DFT results

Calculations on an O atom (bonded to 1 In and 2 Ga; 3.07 Å from the defect) at interstitial H (charge -1; as a hydroxyl; nearest metals Zn at 2.6 Å, Ga at 2.6 Å, Ga at 2.7 Å, In at 3.3 Å and In at 3.3 Å) in amorphous In-Ga-Zn oxide (In:Ga:Zn = 1:3:2) with HSE06 on r²SCAN geometries (remark: such values missed their lab check; a learned potential made the glass; metals trap two of the electrons, and in HSE06 such forms are almost never as stable as charge +1; the sign means little, as η is near 1) yield a ¹⁷O quadrupole coupling constant (C_Q) of 2.74 MHz. Calculations on an O atom (bonded to 1 In, 2 Ga and 1 Zn; 3.09 Å from the defect) at interstitial H (charge +1; as a hydroxyl; nearest metals Ga at 2.6 Å, Zn at 2.6 Å, Ga at 2.6 Å, Ga at 2.9 Å and Ga at 3.3 Å) in amorphous In-Ga-Zn oxide (In:Ga:Zn = 2:3:1) with HSE06 on r²SCAN geometries (remark: such values missed their lab check; a learned potential made the glass) yield a ¹⁷O quadrupole coupling constant (C_Q) of -2.69 MHz. With HSE06 on r²SCAN geometries, we obtain for an O atom (bonded to 2 In and 1 Ga; 2.93 Å from the defect) at interstitial H (charge -1; as a hydroxyl; nearest metals Zn at 2.5 Å, In at 2.7 Å, Zn at 2.7 Å, In at 3.0 Å and Ga at 3.1 Å) in amorphous InGaZnO_x (In/Ga/Zn molar ratio 2/2/1) (remark: such values missed their lab check; a learned potential made the glass; metals trap two of the electrons, and in HSE06 such forms are almost never as stable as charge +1) a ¹⁷O quadrupole coupling constant (C_Q) of 5.35 MHz. Calculations on an O atom (bonded to 3 In and 1 Zn; 2.52 Å from the defect) at interstitial H (charge -1; as H on metal; nearest metals Zn at 1.8 Å, In at 2.0 Å, Zn at 2.1 Å, Ga at 3.1 Å and Ga at 3.4 Å) in InGaZnO4 (amorphous, quench rate = 3 K/ps) with r2SCAN (remark: such values missed their lab check; a learned potential made the glass; usually not the lowest form at this charge; includes a lasting rearrangement of the glass) yield a ¹⁷O quadrupole coupling constant (C_Q) of -0.95 MHz and a quadrupole asymmetry parameter η of 0.64. Calculations on an O atom (bonded to 2 In and 2 Zn at 1.94 to 2.20 Å) in amorphous InGaZnO_x (In/Ga/Zn molar ratio 2/1/2) (defect-free, quenched sample 3) with HSE06 on r²SCAN geometries (remark: such values missed their lab check; a learned potential made the glass) yield a ¹⁷O quadrupole coupling constant (C_Q) of -0.77 MHz. Calculations on an O atom (bonded to 1 In and 3 Zn; 2.92 Å from the defect) at an O vacancy (charge 0; the missing O was bonded to 4 Zn; nearest metals Zn at 1.5 Å, Zn at 1.8 Å, Zn at 1.9 Å, Zn at 3.2 Å and Zn at 3.3 Å) in amorphous InGaZnO_x (In/Ga/Zn molar ratio 1/1/4) with r2SCAN (remark: such values missed their lab check; a learned potential made the glass) yield a ¹⁷O quadrupole coupling constant (C_Q) of 4.22 MHz and a quadrupole asymmetry parameter η of 0.15. With LAK on r²SCAN geometries, we obtain for an O atom (bonded to 2 In and 2 Zn; 2.75 Å from the defect) at an O vacancy (charge +2; the missing O was bonded to 2 In and 1 Zn; nearest metals Zn at 2.1 Å, In at 2.2 Å, In at 2.3 Å, In at 3.3 Å and Zn at 3.5 Å) in amorphous InGaZnO_x (In/Ga/Zn molar ratio 2/1/3) (remark: such values missed their lab check; a learned potential made the glass) a ¹⁷O quadrupole coupling constant (C_Q) of -1.41 MHz. Calculations on an O atom (bonded to 1 In and 3 Zn; 3.12 Å from the defect) at an O vacancy (charge +2; the missing O was bonded to 1 In and 3 Zn; nearest metals In at 2.1 Å, Zn at 2.3 Å, Zn at 2.5 Å, Zn at 2.8 Å and Ga at 3.4 Å) in amorphous In-Ga-Zn oxide (In:Ga:Zn = 1:1:2) with r2SCAN (remark: such values missed their lab check; a learned potential made the glass) yield a ¹⁷O quadrupole coupling constant (C_Q) of 1.57 MHz and a quadrupole asymmetry parameter η of 0.59. With LAK on r²SCAN geometries, we obtain for an O atom (neighbours Ga at 1.79 Å (which has 4 O), Zn at 2.03 Å (4 O), In at 2.06 Å (5 O); 2.32 Å from the defect) at an O vacancy (charge +2; the missing O was bonded to 2 In, 1 Ga and 1 Zn; nearest metals Ga at 2.1 Å, In at 2.4 Å, In at 2.5 Å, Zn at 2.7 Å and In at 3.0 Å) in amorphous In-Ga-Zn oxide (In:Ga:Zn = 4:2:3) (remark: such values missed their lab check; a learned potential made the glass) a ¹⁷O quadrupole coupling constant (C_Q) of 5.49 MHz and a quadrupole asymmetry parameter η of 0.68. Calculations on an O atom (bonded to 3 In and 1 Zn at 1.98 to 2.40 Å) in non-crystalline In-Zn oxide of metal composition In:Zn = 1:3 (defect-free, quenched sample 1) with LAK on r²SCAN geometries (remark: such values missed their lab check; a learned potential made the glass) yield a ¹⁷O quadrupole coupling constant (C_Q) of -0.95 MHz. Calculations on an O atom (bonded to 2 In, 1 Ga and 1 Zn at 1.90 to 2.35 Å) in amorphous InGaZnO_x (In/Ga/Zn molar ratio 5/1/3) (defect-free, quenched sample 4) with r²SCAN with semicore states (remark: such values missed their lab check; a learned potential made the glass) yield a ¹⁷O quadrupole coupling constant (C_Q) of 2.63 MHz. Calculations on an O atom (bonded to 3 Ga; 2.84 Å from the defect) at interstitial H (charge -1; as H on metal; nearest metals Ga at 1.6 Å, Ga at 2.4 Å, Ga at 2.6 Å, Ga at 2.9 Å and Ga at 2.9 Å) in amorphous form of Ga2O3 with HSE06 on r²SCAN geometries (remark: such values missed their lab check; a learned potential made the glass; the structure isn't a minimum in HSE06; usually not the lowest form at this charge) yield a ¹⁷O quadrupole coupling constant (C_Q) of -4.98 MHz. Calculations on an O atom (bonded to 3 In and 1 Zn; 3.63 Å from the defect) at an O vacancy (charge +2; the missing O was bonded to 1 In and 3 Zn; nearest metals Zn at 2.2 Å, In at 2.3 Å, Zn at 2.5 Å, Zn at 2.5 Å and Zn at 3.4 Å) in amorphous InGaZnO_x (In/Ga/Zn molar ratio 3/1/2) with HSE06 on r²SCAN geometries (remark: such values missed their lab check; a learned potential made the glass) yield a ¹⁷O quadrupole coupling constant (C_Q) of 1.57 MHz. Calculations on an O atom (bonded to 3 In; 3.05 Å from the defect) at an O vacancy (charge +2; the missing O was bonded to 3 In; nearest metals In at 2.5 Å, In at 2.9 Å, In at 3.2 Å, In at 3.6 Å and In at 3.8 Å) in amorphous form of In2O3 with HSE06 on r²SCAN geometries (remark: such values missed their lab check; a learned potential made the glass; includes a lasting rearrangement of the glass) yield a ¹⁷O quadrupole coupling constant (C_Q) of 3.87 MHz. With r²SCAN with semicore states, we obtain for an O atom (bonded to 3 Ga at 1.82 to 2.11 Å) in amorphous InGaZnO_x (In/Ga/Zn molar ratio 1/4/1) (defect-free, quenched sample 2) (remark: such values missed their lab check; a learned potential made the glass) a ¹⁷O quadrupole coupling constant (C_Q) of 6.01 MHz. Calculations on an O atom (bonded to 2 Ga and 2 Zn at 1.87 to 2.09 Å) in non-crystalline Ga-Zn oxide of metal composition Ga:Zn = 2:1 (defect-free, quenched sample 2) with r2SCAN (remark: such values missed their lab check; a learned potential made the glass) yield a ¹⁷O quadrupole coupling constant (C_Q) of 3.49 MHz and a quadrupole asymmetry parameter η of 0.47. Calculations on an O atom (bonded to 1 In and 3 Zn; 2.75 Å from the defect) at an O vacancy holding one H (charge -1; as H on metal; the missing O was bonded to 1 In and 3 Zn; nearest metals Zn at 1.8 Å, Zn at 2.2 Å, In at 2.3 Å, Zn at 2.5 Å and Zn at 3.1 Å) in amorphous In-Zn oxide (In:Zn = 1:5) with r2SCAN (remark: such values missed their lab check; a learned potential made the glass; it may ionize in a larger cell; metals trap two of the electrons, and in HSE06 such forms are almost never as stable as charge +1) yield a ¹⁷O quadrupole coupling constant (C_Q) of 3.79 MHz and a quadrupole asymmetry parameter η of 0.57. With r2SCAN, we obtain for an O atom (bonded to 3 Ga; 2.50 Å from the defect) at an O vacancy holding one H (charge +1; as H on metal; the missing O was bonded to 1 In and 2 Ga; nearest metals Ga at 1.8 Å, In at 2.0 Å, Ga at 2.7 Å, Ga at 3.0 Å and In at 3.2 Å) in non-crystalline In-Ga oxide of metal composition In:Ga = 1:1 (remark: such values missed their lab check; a learned potential made the glass) a ¹⁷O quadrupole coupling constant (C_Q) of 4.89 MHz and a quadrupole asymmetry parameter η of 0.48. Calculations on an O atom (bonded to 3 In and 1 Ga; 3.51 Å from the defect) at interstitial H (charge +1; as a hydroxyl; nearest metals Ga at 2.4 Å, In at 2.6 Å, Zn at 2.6 Å, Ga at 2.8 Å and In at 3.1 Å) in amorphous InGaZnO_x (In/Ga/Zn molar ratio 3/2/1) with HSE06 on r²SCAN geometries (remark: such values missed their lab check; a learned potential made the glass) yield a ¹⁷O quadrupole coupling constant (C_Q) of -3.04 MHz. Calculations on an O atom (bonded to 4 In at 2.11 to 2.27 Å) in non-crystalline In-Zn oxide of metal composition In:Zn = 1:1 (defect-free, quenched sample 4) with HSE06 on r²SCAN geometries (remark: such values missed their lab check; a learned potential made the glass) yield a ¹⁷O quadrupole coupling constant (C_Q) of 1.27 MHz. Calculations on an O atom (bonded to 2 In and 1 Ga at 1.85 to 2.13 Å) in amorphous InGaZnO_x (In/Ga/Zn molar ratio 2/1/1) (defect-free, quenched sample 2) with r²SCAN with semicore states (remark: such values missed their lab check; a learned potential made the glass) yield a ¹⁷O quadrupole coupling constant (C_Q) of 3.57 MHz. Calculations on an O atom (bonded to 2 In and 1 Ga; 2.34 Å from the defect) at interstitial H (charge +1; as a hydroxyl; nearest metals Ga at 2.4 Å, In at 2.7 Å, Ga at 2.8 Å, Ga at 3.0 Å and In at 3.2 Å) in amorphous In-Ga oxide (In:Ga = 2:1) with r2SCAN (remark: such values missed their lab check; a learned potential made the glass) yield a ¹⁷O quadrupole coupling constant (C_Q) of 5.08 MHz and a quadrupole asymmetry parameter η of 0.55. With r²SCAN with semicore states, we obtain for an O atom (bonded to 4 In at 2.12 to 2.34 Å) in non-crystalline In-Ga oxide of metal composition In:Ga = 3:1 (defect-free, quenched sample 1) (remark: such values missed their lab check; a learned potential made the glass) a ¹⁷O quadrupole coupling constant (C_Q) of 2.04 MHz. With r2SCAN, we obtain for an O atom (bonded to 3 Zn; 3.20 Å from the defect) at an O vacancy (charge 0; the missing O was bonded to 1 Ga and 3 Zn; nearest metals Zn at 1.5 Å, Ga at 1.7 Å, Zn at 1.8 Å, Zn at 2.5 Å and Ga at 3.3 Å) in non-crystalline Ga-Zn oxide of metal composition Ga:Zn = 1:1 (remark: such values missed their lab check; a learned potential made the glass) a ¹⁷O quadrupole coupling constant (C_Q) of 4.51 MHz and a quadrupole asymmetry parameter η of 0.32. With LAK on r²SCAN geometries, we obtain for an O atom (bonded to 3 Ga; 3.23 Å from the defect) at interstitial H (charge -1; as H on metal; nearest metals Ga at 1.6 Å, Ga at 2.1 Å, Ga at 3.0 Å, Ga at 3.1 Å and Zn at 3.3 Å) in amorphous Ga-Zn oxide (Ga:Zn = 5:1) (remark: such values missed their lab check; a learned potential made the glass; usually not the lowest form at this charge; includes a lasting rearrangement of the glass) a ¹⁷O quadrupole coupling constant (C_Q) of 5.34 MHz. Calculations on an O atom (bonded to 1 In and 2 Ga; 3.92 Å from the defect) at interstitial H (charge +1; as a hydroxyl; nearest metals Ga at 2.5 Å, In at 2.7 Å, Zn at 2.7 Å, In at 2.9 Å and Ga at 2.9 Å) in amorphous InGaZnO_x (In/Ga/Zn molar ratio 1/2/1) with r2SCAN (remark: such values missed their lab check; a learned potential made the glass) yield a ¹⁷O quadrupole coupling constant (C_Q) of 5.93 MHz and a quadrupole asymmetry parameter η of 0.17. With HSE06 on r²SCAN geometries, we obtain for an O atom (bonded to 2 In and 2 Zn; 3.22 Å from the defect) at interstitial H (charge -1; as a hydroxyl; nearest metals Zn at 2.5 Å, In at 2.6 Å, In at 2.6 Å, Ga at 2.7 Å and Zn at 2.9 Å) in amorphous In-Ga-Zn oxide (In:Ga:Zn = 5:1:6) (remark: such values missed their lab check; a learned potential made the glass; it may ionize in a larger cell; metals trap two of the electrons, and in HSE06 such forms are almost never as stable as charge +1) a ¹⁷O quadrupole coupling constant (C_Q) of -3.86 MHz. Calculations on an O atom (bonded to 2 In and 1 Zn; 3.41 Å from the defect) at interstitial H (charge -1; as a hydroxyl; nearest metals In at 2.7 Å, In at 2.7 Å, In at 2.9 Å, In at 3.0 Å and Ga at 3.0 Å) in amorphous In-Ga-Zn oxide (In:Ga:Zn = 3:1:1) with HSE06 on r²SCAN geometries (remark: such values missed their lab check; a learned potential made the glass; metals trap two of the electrons, and in HSE06 such forms are almost never as stable as charge +1) yield a ¹⁷O quadrupole coupling constant (C_Q) of 3.71 MHz. Calculations on an O atom (bonded to 2 In and 1 Ga at 1.81 to 2.10 Å) in amorphous In-Ga oxide (In:Ga = 1:2) (defect-free, quenched sample 1) with r²SCAN with semicore states (remark: such values missed their lab check; a learned potential made the glass) yield a ¹⁷O quadrupole coupling constant (C_Q) of 5.00 MHz.